Al4GaBAs6 in Cm, No. 8 (at the lattice parameters of GaAl4BP6) was studied in PBEsol (remark: without LO-TO splitting), where its highest Γ-point phonon frequency equals 665 cm⁻¹.